Crystal & Space group & System & Theory & Remark & Result \\
\hline
scandium magnesium oxide Sc$_{3}$MgO & Pm$\bar{3}$m, no. 221 & - & DFT-HSE06 & - & bulk modulus 91 GPa \\
hafnium titanium sulfide Hf$_{2}$TiS$_{6}$ & P$\bar{3}$m1, no. 164 & biaxially strained by -2% in the (0001) plane & r2SCAN+D3(BJ) & - & volume 20.6 Å³ per atom \\
CsRbK2Zn2O4 & Amm2 & - & DFT-PBEsol & - & bulk modulus 29 GPa \\
KY2NbO6 & C2/m & - & MGGAC & doubtful & mean electron mass 3.69 electron masses \\
strontium aluminum antimonide SrAl$_{2}$Sb$_{2}$ & R$\bar{3}$m, no. 166 & - & DFT-PBEsol & - & density of states within about 0.2 eV of the Fermi level 0.050 states/eV per atom; shear modulus (Hill average) 26.48 GPa; Young's modulus (Hill average) 66.72 GPa; elastic constant C11 91.09 GPa; elastic constant C12 26.81 GPa; elastic constant C13 29.08 GPa \\
SnZrCl6 & R-3 & +1.6% uniaxial strain along [0001], other dimensions held & PET-MAD-S 1.6 (machine-learned potential) & without LO-TO splitting & top optical phonon 322 cm⁻¹ \\
Cs2Ba2BiSb & P-4m2 & - & DFT-r2SCAN & - & energy of formation -0.82 eV per atom \\
nickel trialuminide & C2/m, no. 12 & uniaxial [100] strain of -1% & DFT-PBEsol & - & density of states within about 0.2 eV of the Fermi level 0.474 states/eV per atom; mean Fermi velocity 6.496 10⁵ m/s; energy relative to the unstrained cell 0.236 meV/atom; uniaxial stress, positive in tension -0.384 GPa \\